Computed values

r²SCAN gives BaCu2Se4 in I41/a, no. 88 a mass density of 5.179 g/cm3, a mean nearest-neighbor separation of 2.481 Å, a lattice parameter along the a axis of 8.139 Å, a c of 11.24 Å and a mean bond length between the Se site and its 2 nearest neighbours of 2.391 Å.